a Si dangling bond (backed by two Si and one Ge) near the interface of HfO2/SiO2 on Si0.75Ge0.25(001) strained to Si, 0.4 Å into the Si0.75Ge0.25 from interface 1, the upper (001) face of Si0.75Ge0.25 against SiO2, total charge 0, reaction: among the atoms of Si• + HF, a step that breaks Ge-Si, Hf-F and O-H and forms Si-F and Si-H / r2SCAN + transition-state theory with a kT/h prefactor (remark: one path at one site in one model; a more direct path may be much lower; not checked against measurements) / log10 kf (kf in s⁻¹, ZPE-corrected) at 125 °C: -21.0 / log10 kf (kf in s⁻¹, ZPE-corrected) at 400 °C: -6.9 / zero-point-corrected log10 of the reverse reaction rate in s⁻¹ at 125 °C: -12.1 / zero-point-corrected log10 of the reverse reaction rate in s⁻¹ at 400 °C: -1.7
O vacancy in the vicinity of the a-InGaZnO4/a-HfO2 interface, 6.7 Å into the amorphous InGaZnO4 from interface 2, total charge 0, reaction: the O vacancy + H2 → 2 H on its cations / r2SCAN + transition-state theory with a kT/h prefactor (remark: one path at one site in one model; may include a change elsewhere in the stack; the reactants have a lower arrangement; not checked against measurements) / log10 kf (kf in s⁻¹, ZPE-corrected) at 125 °C: 4.5 / log10 kf (kf in s⁻¹, ZPE-corrected) at 400 °C: 8.1
SiO2 on Si(001) (model 2), Si dangling bond (backed by three Si, a centre of the Pb family) near the interface, 1.2 Å into the Si from interface 2, total charge 0, reaction: Si-H + H2O → Si-OH + H2 / HSE06 + transition-state theory with a kT/h prefactor (remark: one path at one site in one model; a route with other bond changes is lower; not checked against measurements) / log10 kf (kf in s⁻¹, ZPE-corrected) at 125 °C: -9.1 / log10 kf (kf in s⁻¹, ZPE-corrected) at 400 °C: 0.1 / zero-point-corrected log10 of the reverse reaction rate in s⁻¹ at 125 °C: -13.5 / zero-point-corrected log10 of the reverse reaction rate in s⁻¹ at 400 °C: -2.5
three-coordinated Si defect (2 × N, 1 × O neighbors) near the interface of Si(001) with Si4O5N2, 1.9 Å into the amorphous Si4O5N2 from interface 1, total charge 0, reaction: Si• + HF → Si-F + H / RPBE + transition-state theory with a kT/h prefactor (remark: one path at one site in one model; the bonds that change differ from those named; the released atom ends up bonded, not free; may include a change elsewhere in the stack; not checked against measurements) / log10 kf (kf in s⁻¹, ZPE-corrected) at 125 °C: 1.5 / log10 kf (kf in s⁻¹, ZPE-corrected) at 400 °C: 6.4
SiO2 on pseudomorphic Si0.75Ge0.25(001) with the in-plane lattice constant of Si, Si dangling bond (backed by two Si and one Ge, a centre of the Pb family) near the interface, 0.9 Å into the Si0.75Ge0.25 from interface 1, total charge 0, reaction: Si• + H2O → Si-OH + H / HISS + transition-state theory with a kT/h prefactor (remark: one path at one site in one model; the released atom ends up bonded, not free; not checked against measurements) / log10 kf (kf in s⁻¹, ZPE-corrected) at 125 °C: 1.3 / log10 kf (kf in s⁻¹, ZPE-corrected) at 400 °C: 6.3
regular O atom near the interface of HfO2/SiO2 on Si(001), 1.0 Å into the amorphous SiO2 from interface 1, the upper (001) face of Si against SiO2, total charge +1, reaction: H in a bond of the channel → H on the interface's O / r2SCAN + transition-state theory with a kT/h prefactor (remark: one path at one site in one model; the reactants have a lower arrangement; not checked against measurements) / log10 kf (kf in s⁻¹, ZPE-corrected) at 125 °C: -1.8 / log10 kf (kf in s⁻¹, ZPE-corrected) at 400 °C: 4.5
N vacancy in the near-interface region of Si3N4 on polar-face GaN, 1.8 Å into the amorphous Si3N4 from interface 2, the N face, (000-1), of GaN against Si3N4, total charge +2, reaction: H in the N vacancy → the vacancy + H on a nearby anion / r2SCAN + transition-state theory with a kT/h prefactor (remark: one path at one site in one model; not checked against measurements) / log10 kf (kf in s⁻¹, ZPE-corrected) at 125 °C: -24.8 / log10 kf (kf in s⁻¹, ZPE-corrected) at 400 °C: -9.1 / zero-point-corrected log10 of the reverse reaction rate in s⁻¹ at 125 °C: -0.3 / zero-point-corrected log10 of the reverse reaction rate in s⁻¹ at 400 °C: 5.3
O vacancy close to the interface of polar 4H-SiC surfaces with nitrided SiO2, 0.4 Å into the amorphous SiO2 from interface 1, the Si face, (0001), of 4H-SiC against nitrided SiO2, total charge 0, reaction: Si-Si + H2 → Si-H + H-Si / r2SCAN+rVV10 + transition-state theory with a kT/h prefactor (remark: one path at one site in one model; may include a change elsewhere in the stack; not checked against measurements) / log10 kf (kf in s⁻¹, ZPE-corrected) at 125 °C: -10.7 / log10 kf (kf in s⁻¹, ZPE-corrected) at 400 °C: -0.8 / zero-point-corrected log10 of the reverse reaction rate in s⁻¹ at 125 °C: -13.2 / zero-point-corrected log10 of the reverse reaction rate in s⁻¹ at 400 °C: -2.3